Simulation summary

At the PBEsol+DMFT at 600 K with a fixed double counting, paramagnetic level, V3S4 [#12] (double counting: fixed, kelvin: 600) shows a paramagnet's gap by DMFT of 0.0 eV, a paramagnet's largest lasting local moment along one axis by DMFT of 2.2 μB and a largest instantaneous local moment along one axis by DMFT of 2.60 μB.
At the r2SCAN+rVV10 level, KCrO2 [R-3m] shows a magnetic moment of 0.00 μB per atom.